Simulation summary

compound & space group & functional & remark & ΔH$_{mix}$ relative to YGaI$_4$ (C2/m) and YGaCl$_4$ (C2/m) [meV atom⁻¹] \\
\hline
YGaI2Cl2 & P-1 & optB86b-vdW & doubtful: it includes the strain energy of another functional's geometry & 10.80 \\